monoclinic ordered Sc$_{0.125}$Al$_{0.875}$N [Cm], $\mathrm{K_{Sc}}$, alloy with an ordered atomic arrangement / DD-RSH-CAM / nearest-neighbor K-N distance (charge state -1): 2.26 angstrom / magnitude of the K displacement from its lattice site for defect charge -1: 0.25 angstrom / nearest-neighbor K-N distance (charge state -2): 2.34 angstrom / magnitude of the K displacement from its lattice site for defect charge -2: 0.22 angstrom